Simulation summary

crystal & space group & theory & formation energy [eV atom⁻¹] \\
\hline
Ca2 Si1 Zn1 & P2_1/m & r2SCAN & -0.5 \\
C3 Cr2 Nb2 & C2/m & r2SCAN & -0.4 \\